DFT results

C10H10Br6IN2P in C2/m | DFT (LDA) (remark: doubtful: it includes the strain energy of another functional's geometry) | energy of formation: -0.2 eV/atom